Simulation summary

DFT-PBEsol gives ScZrIn (P6_3/mmc) a lowest zone-center optical phonon frequency (negative if imaginary) of 58.55 cm⁻¹. PET-MAD-S 1.6 (machine-learned potential) gives SrGeF6 (R-3m) a lowest zone-center optical phonon frequency (negative if imaginary) of -63.24 cm⁻¹. PET-OMat-S (machine-learned potential) predicts that CoNi2Cu2 (P-3m1) has a lowest zone-center optical phonon frequency (negative if imaginary) of 75.36 cm⁻¹. DFT-PBEsol gives BaAg2VS4 (I222) a lowest zone-center optical phonon frequency (negative if imaginary) of 18.09 cm⁻¹. DFT-PBEsol gives Rb2KAt3 (P-3m1) a lowest zone-center optical phonon frequency (negative if imaginary) of 31.04 cm⁻¹. DFT-PBEsol gives Ca3PdZn8 (C2/m) (remark: doubtful: it relaxed to a cell whose proportions differ from the given one's by over 8%) a lowest zone-center optical phonon frequency (negative if imaginary) of 84.06 cm⁻¹. DFT-PBEsol gives AuAg4In (P3m1) a lowest zone-center optical phonon frequency (negative if imaginary) of 35.41 cm⁻¹. SevenNet-0 (machine-learned potential) predicts that Ca2Au2AsSb (P3m1) has a lowest zone-center optical phonon frequency (negative if imaginary) of 39.65 cm⁻¹. DFT (r2SCAN) gives ZrFeNiSi2 (I-4m2) a lowest zone-center optical phonon frequency (negative if imaginary) of 165.7 cm⁻¹. PET-OMat-S+D3(BJ) (machine-learned potential) gives BiSbS2I2 (Pmn2_1) a lowest zone-center optical phonon frequency (negative if imaginary) of 27.18 cm⁻¹. PET-MAD-S 1.6 (machine-learned potential) predicts that BaLa2Se3 (P-3m1) has a lowest zone-center optical phonon frequency (negative if imaginary) of 71.02 cm⁻¹. DFT-PBEsol predicts that TiIrCuAl (F-43m) has a lowest zone-center optical phonon frequency (negative if imaginary) of 108.9 cm⁻¹. PET-OMat-S (machine-learned potential) gives CoAu2AgIn (P3m1) a lowest zone-center optical phonon frequency (negative if imaginary) of 56.86 cm⁻¹. PET-OMAD-S (machine-learned potential) predicts that Ca2ScPd3 (P4/mmm) has a lowest zone-center optical phonon frequency (negative if imaginary) of 60.56 cm⁻¹. SevenNet-l3i5 (machine-learned potential) gives Hf3Mn2Pd (P4/mmm) a lowest zone-center optical phonon frequency (negative if imaginary) of 33.84 cm⁻¹. DFT-PBEsol predicts that SrPtH4 (Immm) has a lowest zone-center optical phonon frequency (negative if imaginary) of 96.58 cm⁻¹, an average high-frequency dielectric constant of 5.721 and a n∞ (orientational average) of 2.392.